Calculated properties

AlSb, Li-on-Al substitution (Li_Al) / HSE06 (remark: a further charge may be stable) / q_max (stable charge states): 0.00 e / minimum stable charge state: -2 e
clean Au(111), ordered monolayer of the sulfonic acid C4H10O3S (R-SO3H → RSO3* + ½ H2, R = butyl), 3.92 molecules/nm², 2 per cell / optB88-vdW on rev-vdW-DF2 geometries (remark: not checked against measurements; without the herringbone reconstruction) / energy change per molecule on reaction of the gas with the uncoated surface (negative if energy is released): -0.60 eV
amorphous InGaZnO_x (In/Ga/Zn molar ratio 2/3/1), Ga atom (bonded to 4 O; 2.47 Å from the defect) at an O vacancy holding two H (charge +2; as one H on metal and a hydroxyl; the missing O was bonded to 1 In and 2 Ga; nearest metals Ga at 1.8 Å, In at 2.2 Å, Ga at 2.5 Å, Ga at 3.4 Å and Ga at 3.8 Å) / r2SCAN (remark: such values missed their lab check; a learned potential made the glass) / ⁷¹Ga C_Q: 24.6 MHz / quadrupolar asymmetry parameter ηQ: 0.43
[CH3][N]1[SiH]2[N]([CH3])[C]12[CH3] adsorbed on Ni/Si-terminated NiSi(010) (axes b < a < c) / RPBE//rev-vdW-DF2 (remark: the same calculation in rev-vdW-DF2 missed its lab check on binding energies; a pose with a barely broken bond is lower; some starts fell apart, so it may be short-lived) / G_ads (harmonic), 10 Pa, 200 °C: 0.17 eV / G_ads (harmonic), 10 Pa, 300 °C: 0.52 eV / G_ads (harmonic), 10 Pa, 400 °C: 0.87 eV
clean Cu(111), C atom (bonded to 3 H and C; one of 3 alike) of intact adsorbed tBuNHNH2, coverage 1.14 × 10¹⁴ cm⁻² / RPBE ΔSCF on r2SCAN+rVV10 geometries (remark: not checked against measurements; the hole is probably overscreened in this small cell) / core-level C 1s binding-energy shift (relative to C bonded to 3 H and C in gaseous tBuNHNH2, a mean over 3 such atoms, after adding the adsorbate-free surface's work function): -0.05 eV
amorphous GeSe2, reaction Ge-Se + H2S → Ge-SH + H-Se of one molecule with one Ge-Se bond, at one 2.39 Å bond picked as typical, with the attacked Ge bonded to 4 Se, and the leaving Se to 1 Se and 1 Ge at an angle of 102° to the bond / r2SCAN+rVV10 (remark: barely checked against measurements; a learned potential made the glass; probably about 0.2 eV too low, to judge by coupled cluster on molecules; the highest of 3 saddles; includes a lasting rearrangement of the glass) / ΔE‡ (relative to the separated gas molecule and glass): 1.39 eV
rutile SnO2 (P4_2/mnm), Sc-on-Sn substitution (Sc_Sn), most stable geometry for each charge state / DD-r2SCAN (remark: the supercell may bias an open shell's anisotropy; not checked against measurements) / lowest principal value of the force dipole tensor at defect charge q = 0 (positive when it dilates the crystal): 1.6 eV / intermediate principal elastic dipole component, charge 0 (sign convention: positive = expansive): 4.7 eV / largest principal value of the elastic dipole tensor in charge state 0 (positive for lattice expansion): 8.3 eV
amorphous InGaZnO_x (In/Ga/Zn molar ratio 1/3/2), O atom (of a hydroxyl; neighbours Ga at 1.91 Å (which has 4 O), Ga at 1.94 Å (5 O); H at 0.997 Å; 1.0 Å from the defect) at interstitial H (charge +1; as a hydroxyl; nearest metals Ga at 2.4 Å, Ga at 2.5 Å, Ga at 2.5 Å, Zn at 2.6 Å and In at 3.1 Å), 1 eV smearing, energy calibration from the experimental ZnO peak position / r2SCAN with half a core hole (remark: such values missed their lab check; a learned potential made the glass) / O K-edge absorption threshold (taken at a cross-section of 0.25 Mb): 534.30 eV / centroid energy of the O K-edge absorption spectrum between 528 and 548 eV: 540.64 eV / location of the 1st of 2 maxima in the O K-edge absorption cross-section: 536.4 eV / O K-edge NEXAFS peak energy (2nd peak out of 2): 540.8 eV
SiH2CH3/Si-terminated NbSi2(10-12) with an I precoverage of 5.2 nm⁻², simulation cell of 1.53 nm² in the surface plane / optB88-vdW//rev-vdW-DF2 (remark: the same calculation in rev-vdW-DF2 missed its lab check on clean surfaces; the layer rearranges into a higher form than its reference, and a lower one may exist) / ΔE_form with CH4, SiH4 and H2 gases as the energy reference: -0.27 eV / weakening of adsorption relative to the clean surface (positive if weaker): 0.37 eV
interstitial B atom at the MoSi2(110) (tetragonal) / Ti(0001) coincidence heterointerface, lowest-energy interstitial site, 1 solute atom per 0.71 nm², 4:9 surface-cell match, 0.1° rotation, Ti strains of 2.8% and 2.5% / r2SCAN (remark: not checked against measurements; an idealized interface, with no sites tried inside the Ti; a lower, rearranged form isn't counted) / interstitial segregation energy with respect to bulk MoSi2 (negative if segregation is exothermic): -2.16 eV
hydroxyl-terminated α-Al2O3(0001) at a bridging OH coverage of 15.3 nm⁻², C atom (in C4H10AlO4; bonded to 3 H and Al) of the adsorbed product of the step O-AlMe(OiPr)* + O3 → O-AlMe(OCMe2-OOOH)* (earlier: AlMe2(OiPr) monomer binds at O-H and loses Me as CH4), coverage 0.73 × 10¹⁴ cm⁻² / r2SCAN ΔSCF on r2SCAN+rVV10 geometries (remark: not checked against measurements; the product may have lower forms) / ΔEB(C 1s) relative to gaseous Me2AlOiPr (reference C bound to 3 H and Al): -2.25 eV / initial-state part of the C 1s shift (relative to C bonded to 3 H and Al in gaseous AlMe2(OiPr)): -1.34 eV / relaxation (final-state) contribution to the C 1s core-level shift relative to C bonded to 3 H and Al in gaseous (CH3)2AlOCH(CH3)2: -0.91 eV
amorphous In-Ga-Zn oxide (In:Ga:Zn = 4:1:1), O atom (bonded to 2 In and 1 Ga; 3.64 Å from the defect) at an O vacancy (charge 0; the missing O was bonded to 4 In; nearest metals In at 1.9 Å, In at 2.2 Å, In at 2.3 Å, In at 2.7 Å and In at 3.9 Å) / r2SCAN (remark: not checked against measurements; a learned potential made the glass; with the core hole its sign may differ) / initial-state O 1s core-level binding energy shift relative to the O average in the defect-free film: -0.10 eV / initial-state oxygen 1s core-electron binding energy minus that of the same atom without the defect: -0.16 eV
a-GaZnO (Ga:Zn = 5:1), Ga atom (with a share of the trapped electrons; neighbours O at 1.87, 1.89 and 1.94 Å; nearest metal Ga at 2.40 Å; 1.61 Å from the defect) at an O vacancy (charge 0; the missing O was bonded to 2 Ga and 1 Zn; nearest metals Ga at 1.6 Å, Ga at 1.7 Å, Zn at 2.6 Å, Ga at 3.0 Å and Ga at 3.3 Å) / r2SCAN (remark: such values missed their lab check; a learned potential made the glass) / ⁷¹Ga C_Q: -19.5 MHz / quadrupolar asymmetry parameter ηQ: 0.75
bare AlN(10-10), Cl atom (in Cl4Ta; bonded to Ta) of reacted TaCl5 (split into Cl4Ta (on Al and N) and Cl (on Al)), coverage 1.08 per nm² / r2SCAN ΔSCF on r2SCAN+rVV10 geometries (remark: its lab check passed, but had no case like this; other products may be lower) / Cl 2p3/2 core ionization energy (relative to the vacuum level of the surface with no adsorbate, calibrated using one experimental peak): 203.43 eV
beta-Ga2O3 (C2/m), Nb-on-Ga substitution (Nb_Ga), charge +1, spin 1/2, on the Ga site with 6 O at a mean 2.00 Å, about Cs symmetry, nucleus: Nb with 6 O at 1.97 to 2.14 Å, part of the defect and with the most spin / DD-PBE0 on HSE06 geometries (remark: not checked against measurements) / CQ(⁹³Nb): 53.8 MHz
α-cristobalite SiO2(101) with 4.9 single silanols per nm², reaction O-SiH2Me* + O3 → O-SiH2(OOOMe)* (oxidant's insertion; following O-H* + SiH3Me → O-SiH2Me* + H2; the grafted Si is bonded to one O of the surface), 1.63 nm² cell / RPBE//r2SCAN+rVV10 (remark: not checked against measurements) / E_ads of the unreacted molecule (negative = bound): 0.15 eV / E(product) − E(separated reactants): -2.09 eV
transition state of the gas-phase silylation Ni(Me-amd)2 + Si2H6 → Ni(Me-amd)(SiH3) + SiH3N(C(CH3)(NCH3))(CH3), singlet path, step 2 of 2; Me-amd: N,N'-dimethylacetamidinate / ωB97X-D3(BJ) (remark: spin-contaminated) / Si-N bond distance (bond that forms during the reaction): 2.29 Å / Mayer bond order (MBO) of the Si–N bond created during the reaction: 0.35
N-on-O substitution near the SiO2/polar Al0.25Ga0.75N interfaces, at 2.1 Å from interface 2 into amorphous SiO2 (Al0.25Ga0.75N (000-1), N face, against SiO2), site bonded to 1 Ga plus 1 Si / HSE06 (remark: one site in one model; this method missed its lab check; includes rebonding) / optical (vertical) defect level for charge 0 → -1, referenced to the valence band edge of Al0.25Ga0.75N: 4.44 eV / Franck-Condon shift in the final state of the 0 → -1 charge transition: 2.25 eV / optical (vertical) defect level for charge -1 → 0, referenced to the valence band edge of Al0.25Ga0.75N: 1.05 eV / Franck-Condon shift in the final state of the -1 → 0 charge transition: 1.15 eV / configuration coordinate displacement ΔQ for the 0/-1 transition: 14.0 amu^½ Å
Cl:CdS in the wurtzite (P6₃mc) structure at [Cl] = 2.8×10²⁰ cm⁻³, i.e. 1.39% of the S sites, charge-neutral periodic doping, cell fixed to the undoped r2SCAN+rVV10 lattice, dopant site symmetry 3m / r2SCAN (remark: not checked against measurements) / average bond length around Cl: 2.758 Å / smallest first-neighbour distance around chlorine: 2.752 Å / maximum nearest-neighbour distance of Cl: 2.777 Å / displacement of the Cl atom from its ideal lattice site: 0.00 Å / average nearest-neighbor distance of the replaced atom in the undoped crystal: 2.534 Å
amorphous indium zinc oxide (1:3 In:Zn) with one O replaced by F, at an O position whose bonds measured 1.99 and 2.02 Å to Zn and 2.13 and 2.30 Å to In before the defect was created / HISS (remark: a learned potential made the glass; not checked against measurements; one site in one model; includes a lasting rearrangement of the glass) / reaction energy Er for occupying the vacant O site from ½F2 (charge state going from 0 to +1, electron chemical potential at the CBM, negative if downhill): -4.95 eV / reaction energy Er for occupying the vacant O site from ½F2 (charge state going from +2 to +1, electron chemical potential at the CBM, negative if downhill): -5.20 eV
TiSi2 (Cmcm), Re on Si's site, the lowest of the inequivalent sites, rich limits set by the pure elements or spontaneous vacancies, ignoring other compounds / optB86b-vdW on r2SCAN geometries (remark: not checked against measurements) / defect formation energy of dissolved Re, Ti-rich chemical potentials, bulk Re reference: 0.49 eV / defect formation energy of dissolved Re, Si-rich chemical potentials, bulk Re reference: 1.34 eV
GaP, N-on-P substitution neighboring a Te-on-P substitution (N_P–Te_P), charge +1, atom: Ga with 1 N at 2.01 Å, 2 P at 2.38 Å and 1 Te at 2.67 Å, 2.0 Å from the defect / r2SCAN / net Bader charge on Ga in the ground state: 0.95 e / change in Ga Bader charge relative to the perfect crystal: 0.15 e
otherwise bare AlAs(110), reaction PHC(CH3)3* → PH* + H* + CH2C(CH3)2(g) (β-hydride elimination; the group's β H atom goes to a surface As atom that is bonded to its site) at two bonded surface atoms (Al-PHC(CH3)3 and As-H), 1.36 nm² slab cell / r2SCAN+rVV10 / d_H-As (new bond, final state): 1.51 Å
the aqueous cleavage of the Ge-O bond of GeH3-OH by OH⁻, 3 further explicit waters, etchant at 1 mol/L, associative path / ωB97M-V/SMD//B3LYP-D4 (remark: this method missed its lab check) / free energy of activation ΔG_act (25 °C, max. rise from reactants or any prior minimum): 39.1 kJ/mol / log10 of the reaction rate per bond in 1/s from the Eyring equation at 25 °C with 1 M etchant: 5.9 / per-bond log_10(k_TST/L mol⁻¹ s⁻¹) at 25 °C in the dilute limit: 5.9